intermetallic Pt2ZrIn (#225) / Meep, on r2SCAN / polarization extinction ratio (PER) of the wire grid at 365 nm: 37.1 dB / wire-grid transmittance T at λ = 365 nm: 63 %
cobalt selenide Co3Se4 (#12), gap: HSE06, wavelength: 365, period: 100, width: 30, height: 150 / Meep, on r2SCAN+rVV10 / polarization extinction ratio (PER) of the wire grid at 365 nm: 22.4 dB / wire-grid transmittance T at λ = 365 nm: 65 %
V3Si2O8 (Cmce) / Meep, on r2SCAN+U+rVV10 with the gap of HSE06 / polarization extinction ratio (PER) of the wire grid at 365 nm: 0.4 dB / wire-grid transmittance T at λ = 365 nm: 94 %
hafnium telluride HfTe (#187) / Meep, on r2SCAN / polarization extinction ratio (PER) of the wire grid at 365 nm: 26.4 dB / wire-grid transmittance T at λ = 365 nm: 66 %
lithium strontium vanadium fluoride LiSrVF6 (#163) / Meep, on r2SCAN with the gap of HSE06 / polarization extinction ratio (PER) of the wire grid at 365 nm: 0.0 dB / wire-grid transmittance T at λ = 365 nm: 97 %
Zr3Al3C5 (P63/mmc) / Meep, on r2SCAN / polarization extinction ratio (PER) of the wire grid at 365 nm: 22.6 dB / wire-grid transmittance T at λ = 365 nm: 68 %
MnAl2Si (P63/mmc), gap: HSE06, wavelength: 365, period: 100, width: 30, height: 150 / an index that was given by hand (remark: with an index that was given by hand) / polarization extinction ratio (PER) of the wire grid at 365 nm: 40.4 dB / wire-grid transmittance T at λ = 365 nm: 63 % / refractive index n of the film at 365 nm: 3.29 / optical constant k of the film at 365 nm: 2.97
Sc3As2Te (#12) / Meep, on r2SCAN / polarization extinction ratio (PER) of the wire grid at 365 nm: 28.3 dB / wire-grid transmittance T at λ = 365 nm: 65 %